Q: What does r2SCAN+rVV10 give for a shorted capacitor of polar (Pca21) Hf0.5Zr0.5O2 (001) between Mo(110) electrodes (8 cation planes thick, ordered alloy, bcc Mo strained to fit the film, single domain, polarization counted from cubic fluorite, with In in place of all the outermost cations and 1/2 O removed for each outermost cation at its top interface, polarized toward the top interface, at the interface that the polarization points away from) (remark: not checked against measurements; an interface reacted)?
A: The areal density of contacts from the film's O to the electrode's Mo is 18.9 per nm², the shortest length of contacts from the film's O to the electrode's Mo is 2.06 Å, the mean length of contacts from the film's O to the electrode's Mo is 2.18 Å, the areal density of contacts from the film's Hf to the electrode's Mo is 12.6 per nm², the shortest length of contacts from the film's Hf to the electrode's Mo is 2.95 Å and the mean length of contacts from the film's Hf to the electrode's Mo is 3.42 Å.

Task: estimate the r2SCAN+rVV10 result for a ferroelectric Pca2_1 ZrO₂(001) film sandwiched between Mo(110) electrodes under short-circuit conditions (8 cation planes thick, bcc Mo strained to fit the film, abrupt single-domain model, polarization counted from cubic fluorite, with 1 O added for each outermost cation at its top interface, polarized toward the top interface, at the interface that the polarization points toward) (remark: not checked against measurements).
Answer: areal density of contacts from the film's O to the electrode's Mo 31.3 per nm², shortest length of contacts from the film's O to the electrode's Mo 2.05 Å, mean length of contacts from the film's O to the electrode's Mo 2.20 Å, areal density of contacts from the film's Zr to the electrode's Mo 27.5 per nm², shortest length of contacts from the film's Zr to the electrode's Mo 2.94 Å and mean length of contacts from the film's Zr to the electrode's Mo 3.39 Å